1. Ir3Ni [P4/mmm], neutral Ni-on-Ir antisite (next to 12 Ir), 32-atom cell: SCAN+rVV10 density of electronic states g(E) within roughly 0.4 eV on either side of the Fermi level 1.051 states/eV per atom
2. hafnium zirconium oxide (HfZr3O) [R-3m]: HSE06 hybrid DFT density of electronic states g(E) within roughly 0.4 eV on either side of the Fermi level 0.580 states/eV per atom
3. Ga6PSb5 [Pm]: HSE06 hybrid DFT density of electronic states g(E) within roughly 0.4 eV on either side of the Fermi level 0.015 states/eV per atom
4. palladium nickel platinum germanide (PdNi5PtGe4) [P3m1], neutral missing nickel atom (next to 6 Ge, 4 Ni and 1 Pt), 33-atom cell: HSE06 hybrid DFT density of electronic states g(E) within roughly 0.4 eV on either side of the Fermi level 0.356 states/eV per atom
5. intermetallic Ta12OsRu3 [I4/mmm]: DFT (PBEsol) density of electronic states g(E) within roughly 0.4 eV on either side of the Fermi level 0.548 states/eV per atom, mixing energy relative to Ta3Ru and Ta3Os in the P4/mmm structure -0.663 meV per atom
6. intermetallic Y4Au3Al [Pmm2], copper dopant on a gold site (site 1 of 3), 1 in 12: DFT-LDA density of electronic states g(E) within roughly 0.4 eV on either side of the Fermi level 0.893 states/eV per atom
7. lanthanum rhodium silicide (LaRhSi2) [C2/c], potassium dopant on a lanthanum site, 1 in 8: HSE06 hybrid DFT density of electronic states g(E) within roughly 0.4 eV on either side of the Fermi level 0.389 states/eV per atom
8. Sc4SnBi [Imma]: DFT (PBEsol) density of electronic states g(E) within roughly 0.4 eV on either side of the Fermi level 0.871 states/eV per atom, mixing energy relative to Sc2Sn and Sc2Bi in the P4/nmm structure -10.70 meV per atom
9. L12 NbRu3: rSCAN density of electronic states g(E) within roughly 0.4 eV on either side of the Fermi level 1.073 states/eV per atom
10. intermetallic Sc3HfAl8 [Cm], neutral hafnium-on-aluminum antisite (site 2 of 4), 36-atom cell: HSE12s density of electronic states g(E) within roughly 0.4 eV on either side of the Fermi level 0.447 states/eV per atom
11. intermetallic Nb7Pt [R-3m], neutral missing niobium atom (site 3 of 3), 32-atom cell: DFT (PBEsol) density of electronic states g(E) within roughly 0.4 eV on either side of the Fermi level 0.900 states/eV per atom
12. iridium nickel germanide (IrNi2Ge) [P4/mmm], neutral hydrogen in an interstitial position, 32-atom cell: BEEF-vdW density of electronic states g(E) within roughly 0.4 eV on either side of the Fermi level 0.809 states/eV per atom
13. BaIr2BP [I4mm], carbon dopant on a boron site, 1 in 5: r2SCAN meta-GGA density of electronic states g(E) within roughly 0.4 eV on either side of the Fermi level 0.241 states/eV per atom
14. intermetallic IrNi2 [I4/mmm]: optB86b-vdW density of electronic states g(E) within roughly 0.4 eV on either side of the Fermi level 1.682 states/eV per atom
15. ZrInSn [Cmcm], neutral Zr vacancy, 36-atom cell: GAM density of electronic states g(E) within roughly 0.4 eV on either side of the Fermi level 0.486 states/eV per atom
16. CoSn2 [I4/mcm], As substituting for Co, 1 in 8: DFT (PBEsol) density of electronic states g(E) within roughly 0.4 eV on either side of the Fermi level 0.575 states/eV per atom
17. intermetallic La2YPt4Ga3 [C222], neutral gallium-on-platinum antisite (site 3 of 3), 30-atom cell: HSE06 hybrid DFT density of electronic states g(E) within roughly 0.4 eV on either side of the Fermi level 0.483 states/eV per atom
18. yttrium rhodium platinum boride (YRh2PtB) [P2/m], hafnium dopant on an yttrium site, 1 in 6: DFT (PBEsol) density of electronic states g(E) within roughly 0.4 eV on either side of the Fermi level 0.325 states/eV per atom
19. barium tantalum oxide (BaTa5O8) [P4/m], neutral nitrogen in an interstitial position, 28-atom cell: HISS density of electronic states g(E) within roughly 0.4 eV on either side of the Fermi level 0.156 states/eV per atom
20. intermetallic Mg3La2YAg3 [Amm2]: r2SCAN meta-GGA density of electronic states g(E) within roughly 0.4 eV on either side of the Fermi level 0.874 states/eV per atom
21. titanium tin selenide (Ti2Sn3Se10) [C2/m]: rVV10 density of electronic states g(E) within roughly 0.4 eV on either side of the Fermi level 0.430 states/eV per atom
22. intermetallic TaMn4Ru [F-43m], copper dopant on a ruthenium site, 1 in 4: TPSS (remark: doubtful: the average over energy may be far from the value at the Fermi level itself, and can even change the other way) density of electronic states g(E) within roughly 0.4 eV on either side of the Fermi level 1.267 states/eV per atom
23. intermetallic Nb3Au2 [I4/mmm], tungsten dopant on a niobium site (next to 2 Au and 12 Nb), 6.67% W: HSE06 hybrid DFT density of electronic states g(E) within roughly 0.4 eV on either side of the Fermi level 0.477 states/eV per atom
24. Ta2BP [P63/mmc], neutral missing tantalum atom, 32-atom cell: DFT (PBEsol) density of electronic states g(E) within roughly 0.4 eV on either side of the Fermi level 0.339 states/eV per atom